Calculated properties

r2SCAN on HSE06 geometries gives a defect pair of C replacing Si and a vacant N site in beta-Si3N4 (charge 0, spin 1/2, on the N site with 3 Si at a mean 1.73 Å, about Cs symmetry) a net spin magnetization summed over all C sites of 0.63 electrons, a net spin magnetization summed over all N sites of 0.24 electrons and a net spin magnetization summed over all Si sites of 0.13 electrons.
PBEsol on HSE06 geometries gives Co in an interstitial position in 4H-SiC (4H polytype, charge 0, spin 1/2, about Cs symmetry) (remark: this charge is never the stable one) a net spin magnetization summed over all C sites of 0.37 electrons, a net spin magnetization summed over all Co sites of 0.55 electrons and a net spin magnetization summed over all Si sites of 0.08 electrons.
hybrid DFT (HSE06) predicts that Sn on Si's site next to interstitial C in diamond cubic Si [Fd-3m] (charge -1, spin 1/2, about Cs symmetry) (remark: probably depends on the cell's size) has a net spin magnetization summed over all C sites of 0.01 electrons, a net spin magnetization summed over all Si sites of 0.96 electrons and a net spin magnetization summed over all Sn sites of 0.03 electrons.
PBEsol on HSE06 geometries predicts that N on C's site in C [Fd-3m] (charge 0, spin 1/2, about C3v symmetry) has a net spin magnetization summed over all C sites of 0.82 electrons and a net spin magnetization summed over all N sites of 0.18 electrons.
r2SCAN on HSE06 geometries gives a defect pair of C replacing Si and N replacing O in quartz (SiO2) [P3_221] (charge 0, spin 1/2, about C1 symmetry) a net spin magnetization summed over all C sites of -0.01 electrons, a net spin magnetization summed over all N sites of 0.85 electrons, a net spin magnetization summed over all O sites of 0.16 electrons and a net spin magnetization summed over all Si sites of 0.01 electrons.